r2SCAN predicts that a Ca₅Ac₂(110) slab [#139] has a surface energy of 0.55 J/m².
r²SCAN+rVV10 gives a BaIr₂In₃(101̄1) slab [#191] (remark: perhaps lowered by a distortion) a surface energy of 0.95 J/m².
r2SCAN predicts that a B11 TiAu(001) slab [#129] has a surface energy of 1.58 J/m².
r2SCAN gives a SrAg₉Al₂(112) slab [#141] a surface energy of 0.98 J/m².
r2SCAN gives a Nb₆Sn₅(012) slab [#71] a surface energy of 1.56 J/m².
r2SCAN gives a Sr₂BeN₂(001) slab [#139] a surface energy of 0.80 J/m².
r²SCAN+rVV10 gives an AgZnInTe₃(021) slab [#20] a surface energy of 0.46 J/m².
r2SCAN predicts that a Fe₁₃Ga₃(100) slab [#38] has a surface energy of 1.93 J/m².
r²SCAN+rVV10 gives a SbSe₂(311) slab [#12] a surface energy of 0.35 J/m².
r2SCAN gives a Fe₃Al₂B₂(111) slab [#65] a surface energy of 1.91 J/m².
PBEsol gives a TiSnSb(010) slab [#70] a surface energy of 1.12 J/m².
r2SCAN predicts that a Nowotny–Juza LiCdP(110) slab has a surface energy of 0.67 J/m².
r2SCAN predicts that a Heusler Fe₂MnAl(100) slab has a surface energy of 1.66 J/m².
r2SCAN predicts that the (001) surface of ScInS3 [Fddd] has a surface energy of 0.47 J/m².
r2SCAN predicts that the (10-10) surface of ScAlCO [P63mc] has a surface energy of 1.62 J/m².
r2SCAN gives a Ca₂Al₃Si(101̄1) slab [#191] a surface energy of 1.01 J/m².